Calculated properties

Q: What does HSE06 on r²SCAN geometries give for a Zn atom (bonded to 4 O; to 5 O without the defect; 2.58 Å from the defect) at an O vacancy (charge +2; the missing O was bonded to 2 Ga and 1 Zn; nearest metals Ga at 2.3 Å, Zn at 2.6 Å, Ga at 3.0 Å, Ga at 3.4 Å and Zn at 3.4 Å) in InGaZnO4 in the amorphous state (remark: such values missed their lab check; a learned potential made the glass)?
A: The C_Q(⁶⁷Zn) is 32.0 MHz.